{"formula": "gaseous [Zn(NMe2)2]2", "xc": "PBE0-D3(BJ)", "electric dipole moment [D]": 0.04, "HOMO level [eV]": -5.30, "calculated H-L gap [eV]": 4.82, "vibrational zero-point energy [kJ mol⁻¹]": 858.6, "standard absolute molar entropy, 298 K [J/(mol K)]": 642, "strongest IR band position (harmonic) [cm-1]": 2936}